DFT results

indium gallium zinc oxide (P2/m), indium–oxygen divacancy, Ga and Zn ordered in rows, charge 0, spin 1/2, on the In site with 6 O at a mean 2.19 Å and the O site with 3 In and 1 Zn at a mean 2.12 Å, about Cs symmetry, nucleus: In with 6 O at 2.12 to 2.28 Å, 3.99 Å from the atom with the most spin, mean of 2 alike / HSE06 (remark: the isotropic part lacks core polarization) / isotropic ¹¹⁵In hyperfine coupling a -2.97 MHz / axial ¹¹⁵In hyperfine coupling b (A∥ = a + 2b) 0.25 MHz
bixbyite diindium trioxide (Ia-3), pair made of Ge on the In site and N on the O site, charge +1, spin 1/2, on the In site with 6 O at a mean 2.18 Å, about C1 symmetry, nucleus: In with 5 O at 2.14 to 2.22 Å and 1 N at 2.21 Å, 2.21 Å from the atom with the most spin / HSE06 (remark: this charge is never the stable one; the isotropic part lacks core polarization) / isotropic ¹¹⁵In hyperfine coupling a -158 MHz / axial ¹¹⁵In hyperfine coupling b (A∥ = a + 2b) -1.04 MHz